Computed values

[ωB97M-V/SMD//B3LYP-D4] aqueous-phase oxidative attack of H2O2 on the Ge–Ge bond of a GeH(GeH3)2-GeH3 cluster representing germanium, extra explicit H2O: 3, etchant: 1 mol/L, mechanism: one-step oxidation (remark: this method missed its lab check): electronic energy of the pre-reaction complex with respect to the separated reactants = -26.4 kJ/mol, E_elec(PC) rel. to isolated reactants = -377.2 kJ/mol
[r2SCAN+rVV10] a-HfO2 slab with 6.7 surface OH per nm², reaction C3H9OSi* + H2O → C3H10OSi + OH* at a full inhibitor layer of (dimethylamino)trimethylsilane (bound by SiMe3(NMe2) + H* → SiC3H9* + C2H7N; 2.5 per nm²), slab cell with a surface area of 1.19 nm² (remark: one patch of a glass that a learned potential made): QTAIM charge of the reacting Hf atom at the transition state = 2.76 e, QTAIM charge of the reacting H atom at the transition state = 0.64 e
[r2SCAN on r2SCAN+rVV10 geometries] clean Mo(110), C atom (in C2H5; bonded to 2 H and C, and to 3 Mo of the surface) of reacted EtI (split into C2H5 (on Mo) and I (on Mo)), areal coverage of 0.89 per square nanometer (remark: other products may be lower): ground-state Bader charge of C = -0.50 e, q_Bader(C) with the core hole (hole charge included) = -1.21 e, screening electrons gained by the adsorbate with the core hole (Bader count, which overstates charge transfer) = 0.66
[RPBE at r2SCAN's lattice] 4H-silicon carbide, hydrogen at an interstitial site (H(i)), 4H polytype, charge -1, C3v symmetry, local vibrational mode: the 2nd highest of 2, 2-fold degenerate: harmonic wavenumber for a supercell of 96 lattice sites with single-k-point sampling = 1422 cm^-1
[DD-PBE0 on r2SCAN+rVV10 geometries] rutile TiO2 with 1 Sn for Ti in 8 formula units, (101) film clamped to the lattice of IrO2, space group P-1 (remark: not checked against measurements; for one orientation of the dopants): calculated bandgap energy = 3.25 eV
[DFT (r2SCAN)] hafnium (Hf) in P6_3/mmc, #194, interstitial hydrogen (H(i)) diffusion, highest-energy TS for 3D migration, H neighbors: 3 Hf: d_min(H-Hf) = 1.89 Å, distance from H to the nearest ideal Hf lattice site = 1.78 Å, H jump distance = 1.96 Å
[LC-ωPBE-D3(BJ)/SMD//B3LYP-D4] Ge–H bond oxidation in GeH(GeH3)2-H (Ge cluster model) by aqueous HO2⁻, extra explicit H2O: 2, etchant: 1 mol/L, mechanism: one-step oxidation (remark: this method missed its lab check; B3LYP-D4 and ωB97M-V disagree, so the saddle may be misplaced; ωB97M-V's barriers for Ge and SiGe are far above those from measured etch rates): Δ‡G at 25 °C (greatest increase from the reactants or any preceding local minimum) = 165.1 kJ/mol, log10(k_Eyring/s⁻¹) per bond at 25 °C with 1 mol/L etchant = -16.1
[r2SCAN+rVV10] a-SiC:H (42 at.% H, Si40C44H60), reaction Si-CH3 + NH3 → Si-NH2 + CH4 of one molecule with one Si-CH3 bond, for cleavage of one typical Si–C bond of length 1.88 Å, Si center bound to 4 C, departing C bound to 3 H and 1 Si, angles at C of 106°, 108° and 120° to the bond (remark: this method missed its lab check on reaction energies; the glass is a bond-switching model): reaction energy E_rxn (w.r.t. the isolated molecule and bare glass, by-product outgassed, negative if downhill) = -0.75 eV
[LAK on r2SCAN geometries] a-InGaZnO (In:Ga:Zn = 1:3:6), Zn atom (neighbours O at 1.91, 1.93 and 1.98 Å; nearest metal Zn at 2.87 Å; 3.93 Å from the defect) at an O vacancy holding one H (charge 0; as H on metal; the missing O was bonded to 1 Ga and 3 Zn; nearest metals Zn at 1.8 Å, Ga at 1.9 Å, Zn at 2.2 Å, Zn at 2.7 Å and Zn at 3.5 Å) (remark: a learned potential made the glass; it may ionize in a larger cell; this form is never the stable one in HSE06): atomic s spin population ρs in the PAW sphere = 0.013 electrons, on-site p spin magnetisation within the PAW radius = 0.015 electrons, l = 2 spin population in the atom's PAW augmentation sphere = 0.011 electrons
[r2SCAN+rVV10] P21/c Hf0.5Zr0.5O2 with 12.5% of the cations replaced by Al, charge-balanced by O vacancies at 3.12% site concentration, epitaxially strained to the (001) plane of the polar phase at +2% biaxial strain, in its own lowest-energy orientation, single Hf14Zr14Al4O62 SQS: unit-cell volume per cation site = 34.00 Å3, mean in-plane stress (tensile positive) = 0.5 GPa
[DFT (r2SCAN)] copper dialuminide (CuAl2) in I4/mcm, #140, Ta in solid solution, chemical-potential range limited by precipitation of the pure elements or by vacancies forming spontaneously, without other compounds as competing phases (remark: this method missed its lab check): equilibrium activation energy Q for diffusion via Al vacancies in the Cu-rich limit, measured from its lowest-energy site = 1.99 eV, activation energy for Al-vacancy-mediated diffusion at equilibrium under Al-rich conditions, referenced to the most stable site = 2.23 eV
[RPBE + Boltzmann transport with electron-phonon scattering] CaF2-type nickel disilicide (remark: the same calculation in r2SCAN missed its lab check on Hall coefficients for a constant mean free path): ordinary low-field Hall coefficient RH at 295 K (negative for electrons) = 2.05 ×10⁻¹⁰ m³/C, phonon-limited μH(295 K) = 18 cm2/V·s
[transition-state theory on optB88-vdW//r2SCAN+rVV10] clean Ru(0001), reaction Hf(NO3)4 → HfN4O12* (with its ring open) at a full inhibitor layer of bis(dimethylamino)dimethylsilane (bound by SiMe2(NMe2)2 → SiC6H17N2* + ½ H2; 1.9 per nm²), 1.57 nm² periodic slab, gas held at 10 Pa (remark: not checked against measurements; the inhibitors move aside, over an unknown barrier; with estimated vibrations): log10 of the site-normalised net rate (s⁻¹) at 150 °C, parallel reactions not considered = 4.1, log10 of the site-normalised net rate (s⁻¹) at 250 °C, parallel reactions not considered = 4.0, log10 of the site-normalised net rate (s⁻¹) at 350 °C, parallel reactions not considered = 4.0
[ωB97M-V//ωB97X-D3(BJ)] gaseous W((CH3)3CNH)Cl4: spin multiplicity of the ground state = 2
[DFT (PBEsol)] Re2C in P63/mmc (remark: not checked against measurements): ρλ along the a axis at constant λ = 15.7 ×10⁻¹⁶ Ω m², c-axis ρ₀λ figure of merit in the constant-mean-free-path approximation = 6.60 ×10⁻¹⁶ Ω m², direction-averaged ρ₀λ product (constant mean free path approximation) = 10.8 ×10⁻¹⁶ Ω m²
[r2SCAN + a Boltzmann size-effect model] hcp Ca in P63/mmc, (10-11) top surface, current along [-12-10], single crystal with fully diffuse surfaces: ρ_film (5 nm, 295 K) = 27.3 μΩ-cm, ρ_film (10 nm, 295 K) = 18.7 μΩ-cm, ρ_film (20 nm, 295 K) = 13.8 μΩ-cm
[ωB97M-V//ωB97X-D3(BJ)] gas-phase reaction MoOF4 + C6H5OH → MoO(OC6H5)F3 + HF, second reactant: a molecular model of a phenolic hydroxyl; surface modeled: an oxidised carbon mask, or a resist: κ_Eckart (highest TS, 100 °C) = 1.4, κ_Eckart (highest TS, 200 °C) = 1.2, κ_Eckart (highest TS, 300 °C) = 1.2, κ_Eckart (highest TS, 400 °C) = 1.1
[RPBE//rev-vdW-DF2] the reaction CHNH* → CNH* + H* on Al-terminated γ-TiAl(110): forward activation barrier from the adsorbed reactant = 0.29 eV
[LAK on r2SCAN geometries] amorphous InGaZnO4, Ga atom (neighbours O at 1.83, 1.85, 1.86 and 1.88 Å; nearest metal Zn at 2.83 Å; 2.54 Å from the defect) at interstitial H (charge 0; as H on metal; nearest metals Zn at 1.8 Å, Ga at 2.5 Å, Ga at 2.6 Å, Ga at 2.8 Å and Zn at 2.9 Å) (remark: a learned potential made the glass; the structure isn't a minimum in HSE06; this form is never the stable one in HSE06): atomic s spin population ρs in the PAW sphere = -0.002 electrons, on-site p spin magnetisation within the PAW radius = -0.004 electrons, l = 2 spin population in the atom's PAW augmentation sphere = 0.000 electrons
[DFT (r2SCAN)] an O vacancy in amorphous In-Ga-Zn oxide (In:Ga:Zn = 4:1:1), 174-atom sample no. 3, Fermi level at the conduction band minimum, against ½O2 (remark: a learned potential made the glass; not checked against measurements): E_f + Em (lowest formation energy, long-range migration barrier), q = +2 = 2.89 eV
[ωB97M-V//ωB97X-D3(BJ)] gas-phase dissociative ionization e⁻ + SnH2(iPr) → SnH2⁺ (as loosely held pieces) + iPr + 2 e⁻ (remark: not checked against measurements): minimum energy thermochemically required for the reaction at 0 K = 9.10 eV
[binary-encounter-Bethe (BEB) theory on Hartree-Fock orbitals with an ωB97M-V threshold] gaseous La(iPr-fmd), name: (N,N'-diisopropylformamidinato)lanthanum (remark: not checked against measurements; Hartree-Fock's electronic state may differ from DFT's; a ground state's spin is unsure): peak electron-impact total ionization cross section (TICS) = 29.2 Å², electron kinetic energy at the ionisation cross-section peak (E_peak) = 65 eV
[HSE06+rVV10 on r2SCAN+rVV10 geometries] Ir on free-standing graphene with an O_4 divacancy (O substituting rim carbons) (remark: the same calculation in r2SCAN+rVV10 missed its lab check; a lower state that displaces an atom of the sheet isn't counted): binding energy at the most stable site, relative to the free atom (positive = bound) = 2.44 eV, relative energy of the deepest site (zero: adatom on pristine sheet) = -1.26 eV
[scalar-relativistic r2SCAN] neutral Rb atom interacting with a neutral Hf atom in vacuum, different orbitals for different spins, lowest state found: net number of unpaired spins at a separation of 2.4 Å = 3, net number of unpaired spins at a separation of 2.6 Å = 3, net number of unpaired spins at a separation of 2.8 Å = 3, net number of unpaired spins at a separation of 3 Å = 3
[rev-vdW-DF2] reaction SiCl4* → SiCl3* + Cl* on Si-terminated PtSi(011) (axes b < a < c) precovered with 15.8 Si per nm², lateral cell area: 1.58 nm² (remark: the search may have missed a lower arrangement of the layer): Cl-Si separation at the saddle point for the dissociating bond = 2.17 Å, absolute value of the transition-state imaginary frequency, frozen slab = 42 cm^-1, Bader charge on the adsorbate in the transition state (net) = -0.46 e, zero-point energy correction to the forward activation energy = -0.03 eV
[PBE0-D3(BJ)//ωB97X-D3(BJ)] gaseous RuCp(allyl)(CO), name: (allyl)(carbonyl)(cyclopentadienyl)ruthenium (remark: not checked against measurements): vertical ionisation energy (VIE) = 7.65 eV, adiabatic ionization potential = 7.15 eV
[harmonic transition-state theory on RPBE//rev-vdW-DF2] splitting of CHCHC* into co-products CHC* and CH* on the (0001) face of cobalt (remark: the barrier may be too low, as DFT didn't follow the whole path): log₁₀ of the forward rate constant kf (s⁻¹) at 200 °C = 4.1, log₁₀ of the forward rate constant kf (s⁻¹) at 300 °C = 5.7, log₁₀ of the forward rate constant kf (s⁻¹) at 400 °C = 6.8, log10 kb (s⁻¹ per site, unit coverages) at 300 °C = 4.7
[DFT (r2SCAN)] B in place of Si at the Σ3 (112)[1-10] symmetric tilt boundary of CaF2-structure CoSi2, solute at its minimum-energy site, area per solute 1.04 nm²: shortest B-Co distance from the solute = 1.95 Å, shortest B-Si distance from the solute = 2.30 Å, Bader charge of the B solute = -0.30 e, Voronoi cell volume of the B solute = 10.8 Å3
[PBEsol on r2SCAN geometries] In on Ta's site in amorphous Ru50Ta50, mean over sites (remark: the same calculation in r2SCAN missed its lab check; a learned potential made the glass; only 2 sites gave a value; sites were chosen for an easy hop of the host's atom): ΔEa vs Ta self-diffusion, vacancy hop (barrier difference − binding) = -0.69 eV
[PBE0-D3(BJ)/SMD//B3LYP-D4] aqueous cleavage of the Si-O bond of Si(CH2SiH3)(OH)2-OSiH3 (a cluster model of a low-k film or a silane's monolayer) by HF2⁻, 3 additional explicit H₂O, etchant at 1 mol L⁻¹, associative reaction path (remark: this method missed its lab check): ΔG(separated reactants → product complex) at 25 °C = 11.3 kJ/mol
[CCSD(T)//ωB97X-D3(BJ)] the gas-phase ion-pair formation e⁻ + AlHPh → AlH⁺ + Ph⁻ + e⁻ (remark: not checked against measurements): minimum energy thermochemically required for the reaction at 0 K = 9.58 eV
[DFT (r2SCAN)] polar o-ZrO2 co-doped with cation-site Gd (3.12%) and anion-site F (1.56%), 0 GPa, Zr31GdO63F quasirandom supercell, single configuration, single domain, 1-axis on the long axis, 3-axis on the polarization vector as defined from cubic fluorite (remark: not checked against measurements): second-order elastic constant C11 = 346 GPa, second-order elastic constant C22 = 381 GPa, second-order elastic constant C33 = 373 GPa, second-order elastic constant C23 = 126 GPa, second-order elastic constant C13 = 102 GPa, second-order elastic constant C12 = 134 GPa